DFT results

CuAgAl2Te4 (space group Aem2) by r2SCAN => formation energy from the elements -0.39 eV per atom